First-principles data

Compound & Symmetry & Functional & Result \\
\hline
BaMo2O2(P2O7)2 & P21/c & r2SCAN+U shifted to the HSE06 gap & refractive index extrapolated to infinite wavelength 1.81; ε$_∞$ 3.26; real refractive index (589 nm) 1.84; Δn (long-wavelength limit) 0.106; double refraction for 589 nm light 0.116; Abbe number V$_d$ 30 \\
rhombohedral cesium rubidium chloride (Cs$_5$Rb$_3$Cl$_8$) & R$\bar{3}$m, no. 166 & r2SCAN+rVV10 shifted to the HSE06 gap & refractive index extrapolated to infinite wavelength 1.57; ε$_∞$ 2.45; real refractive index (589 nm) 1.58; Δn (long-wavelength limit) 0.001; double refraction for 589 nm light 0.001; Abbe number V$_d$ 49 \\
tetragonal lanthanum thorium tantalum nitride (LaThTaN$_4$) & I4mm, no. 107 & r2SCAN shifted to the HSE06 gap & refractive index extrapolated to infinite wavelength 3.07; ε$_∞$ 9.43; real refractive index (589 nm) 3.17; Δn (long-wavelength limit) 0.161; double refraction for 589 nm light 0.074; direct absorption onset at α = 1 μm⁻¹ 1.18 eV \\
monoclinic lithium silver palladium oxide (LiAg$_3$Pd$_3$O$_8$) & C2/m, no. 12 & r2SCAN shifted to the HSE06 gap & refractive index extrapolated to infinite wavelength 2.84; ε$_∞$ 8.05; real refractive index (589 nm) 3.21; Δn (long-wavelength limit) 0.122; double refraction for 589 nm light 0.151; direct absorption onset at α = 1 μm⁻¹ 1.42 eV \\
YAgOTe & P4/nmm & r2SCAN shifted to the HSE06 gap & refractive index extrapolated to infinite wavelength 2.78; ε$_∞$ 7.71; real refractive index (589 nm) 3.11; Δn (long-wavelength limit) 0.084; double refraction for 589 nm light 0.003; direct absorption onset at α = 1 μm⁻¹ 2.23 eV \\
monoclinic Li$_4$RhGeO$_6$ & C2, no. 5 & r2SCAN shifted to the HSE06 gap & refractive index extrapolated to infinite wavelength 2.31; ε$_∞$ 5.33; real refractive index (589 nm) 2.01; Δn (long-wavelength limit) 0.503; double refraction for 589 nm light 0.894; direct absorption onset at α = 1 μm⁻¹ 1.73 eV \\
tetragonal intermetallic KLi$_4$TlBi$_2$ & P4/mmm, no. 123 & r2SCAN shifted to the HSE06 gap & refractive index extrapolated to infinite wavelength 5.27; ε$_∞$ 27.7; real refractive index (589 nm) 2.36; Δn (long-wavelength limit) 0.391; double refraction for 589 nm light 0.525; direct absorption onset at α = 1 μm⁻¹ 0.60 eV \\
tetragonal cesium sodium lithium telluride (Cs$_2$NaLiTe$_2$) & P$\bar{4}$m2, no. 115 & r2SCAN+rVV10 shifted to the HSE06 gap & refractive index extrapolated to infinite wavelength 2.09; ε$_∞$ 4.35; real refractive index (589 nm) 2.22; Δn (long-wavelength limit) 0.003; double refraction for 589 nm light 0.009; Abbe number V$_d$ 11 \\
monoclinic Gd$_5$O$_4$(SeO$_3$)$_2$Cl$_3$ & C2/m, no. 12 & r2SCAN shifted to the HSE06 gap & refractive index extrapolated to infinite wavelength 1.90; ε$_∞$ 3.62; real refractive index (589 nm) 1.93; Δn (long-wavelength limit) 0.097; double refraction for 589 nm light 0.103; Abbe number V$_d$ 43 \\
cubic Mg$_3$ZnPo$_4$ & P$\bar{4}$3m, no. 215 & r2SCAN shifted to the HSE06 gap with spin–orbit coupling & refractive index extrapolated to infinite wavelength 2.81; ε$_∞$ 7.87; real refractive index (589 nm) 3.08; direct absorption onset at α = 1 μm⁻¹ 0.82 eV; computed absorption onset energy minus bandgap 0.09 eV; direct absorption onset at α = 10 μm⁻¹ 2.18 eV \\
monoclinic cesium promethium bismuth selenide (Cs$_3$Pm$_2$BiSe$_6$) & C2/m, no. 12 & r2SCAN+rVV10 shifted to the HSE06 gap & refractive index extrapolated to infinite wavelength 2.46; ε$_∞$ 6.05; real refractive index (589 nm) 2.66; Δn (long-wavelength limit) 0.133; double refraction for 589 nm light 0.194; Abbe number V$_d$ 8.9 \\
monoclinic C$_6$H$_{12}$O & Pc, no. 7 & r2SCAN+rVV10 shifted to the HSE06 gap & refractive index extrapolated to infinite wavelength 1.58; ε$_∞$ 2.50; real refractive index (589 nm) 1.59; Δn (long-wavelength limit) 0.019; double refraction for 589 nm light 0.020; Abbe number V$_d$ 73 \\
triclinic cesium manganese palladium bromide (CsMn$_2$PdBr$_8$) & P$\bar{1}$, no. 2 & r2SCAN+U+rVV10 shifted to the HSE06 gap & refractive index extrapolated to infinite wavelength 2.31; ε$_∞$ 5.32; real refractive index (589 nm) 2.28; Δn (long-wavelength limit) 0.107; double refraction for 589 nm light 0.659; direct absorption onset at α = 1 μm⁻¹ 1.35 eV \\
cubic Ca$_{12}$Bi$_4$PN$_3$ & Im$\bar{3}$m, no. 229 & r2SCAN+rVV10 shifted to the HSE06 gap & refractive index extrapolated to infinite wavelength 3.14; ε$_∞$ 9.83; real refractive index (589 nm) 3.49; direct absorption onset at α = 1 μm⁻¹ 0.95 eV; computed absorption onset energy minus bandgap 0.03 eV; direct absorption onset at α = 10 μm⁻¹ 1.90 eV \\
monoclinic Sc(OH)$_2$Cl & P2$_1$/m, no. 11 & r2SCAN+rVV10 shifted to the HSE06 gap & refractive index extrapolated to infinite wavelength 1.89; ε$_∞$ 3.57; real refractive index (589 nm) 1.92; Δn (long-wavelength limit) 0.113; double refraction for 589 nm light 0.122; Abbe number V$_d$ 41 \\
trigonal CsNaAg$_2$Po$_2$ & P$\bar{3}$m1, no. 164 & r2SCAN+rVV10 shifted to the HSE06 gap & refractive index extrapolated to infinite wavelength 3.00; ε$_∞$ 9.02; real refractive index (589 nm) 2.90; Δn (long-wavelength limit) 0.479; double refraction for 589 nm light 0.039; direct absorption onset at α = 1 μm⁻¹ 0.67 eV \\
CaY2VO6 & P1 & r2SCAN+U shifted to the HSE06 gap & refractive index extrapolated to infinite wavelength 1.99; ε$_∞$ 3.96; real refractive index (589 nm) 2.04; Δn (long-wavelength limit) 0.101; double refraction for 589 nm light 0.111; Abbe number V$_d$ 28 \\
triclinic C$_{13}$H$_{10}$BrNO$_2$ & P$\bar{1}$, no. 2 & r2SCAN+rVV10 shifted to the HSE06 gap & refractive index extrapolated to infinite wavelength 1.88; ε$_∞$ 3.52; real refractive index (589 nm) 1.97; Δn (long-wavelength limit) 0.444; double refraction for 589 nm light 0.561; Abbe number V$_d$ 11 \\
KMn(PO4)2 & P-1 & r2SCAN+U shifted to the HSE06 gap & refractive index extrapolated to infinite wavelength 2.56; ε$_∞$ 6.57; Δn (long-wavelength limit) 1.381; double refraction for 589 nm light 1.530; direct absorption onset at α = 1 μm⁻¹ 1.09 eV; computed absorption onset energy minus bandgap 0.06 eV \\
trigonal KAu$_3$SeS & P3m1, no. 156 & r2SCAN+rVV10 shifted to the HSE06 gap & refractive index extrapolated to infinite wavelength 2.67; ε$_∞$ 7.13; real refractive index (589 nm) 3.07; Δn (long-wavelength limit) 0.227; double refraction for 589 nm light 0.491; direct absorption onset at α = 1 μm⁻¹ 2.38 eV \\
C6H4BaN2O5 & P-1 & r2SCAN+rVV10 shifted to the HSE06 gap & refractive index extrapolated to infinite wavelength 1.76; ε$_∞$ 3.10; real refractive index (589 nm) 1.80; Δn (long-wavelength limit) 0.266; double refraction for 589 nm light 0.293; Abbe number V$_d$ 26 \\
triclinic cerium palladium chloride (CePdCl$_6$) & P$\bar{1}$, no. 2 & r2SCAN+rVV10 shifted to the HSE06 gap & refractive index extrapolated to infinite wavelength 2.22; ε$_∞$ 4.93; real refractive index (589 nm) 2.72; Δn (long-wavelength limit) 0.232; double refraction for 589 nm light 0.371; direct absorption onset at α = 1 μm⁻¹ 2.01 eV \\
monoclinic Pb$_2$BrF$_3$ & C2/m, no. 12 & r2SCAN shifted to the HSE06 gap & refractive index extrapolated to infinite wavelength 1.99; ε$_∞$ 3.95; real refractive index (589 nm) 2.05; Δn (long-wavelength limit) 0.080; double refraction for 589 nm light 0.091; Abbe number V$_d$ 24 \\
triclinic C$_6$H$_{17}$Cl$_3$GeO$_2$P$_2$ & P$\bar{1}$, no. 2 & r2SCAN+rVV10 shifted to the HSE06 gap & refractive index extrapolated to infinite wavelength 1.70; ε$_∞$ 2.90; real refractive index (589 nm) 1.74; Δn (long-wavelength limit) 0.059; double refraction for 589 nm light 0.077; Abbe number V$_d$ 30 \\